Computed values

Crystal	Space group	Case	Method	Remark	Quadrupole coupling eQVzz/h of ⁴⁵Sc [MHz]
o-HfO$_2$	Pca2$_1$	Ti-Sc pair (Ti$_{\mathrm{Hf}}$–Sc$_{\mathrm{Hf}}$), charge 0, spin 1/2, about C1 symmetry, nucleus: Sc with 7 O at 2.05 to 2.38 Å, part of the defect, 2.38 Å from the atom with the most spin	PBEsol on HSE06 geometries	not checked against measurements; a lower, rearranged state exists; the electron may be partly the host's own	-22.7